DFT results

formula, space group, functional, result
LaRuIn5, P4/mmm, r2SCAN meta-GGA, wavelength (dip in reflectance) 670 nm; reflectance (dip in reflectance) 52 %
NbCoRu2, Amm2, r2SCAN + SOC, "orbital moments (spins along b, Co) 0.075 μB; orbital moments (spins along a, Co) 0.078 μB"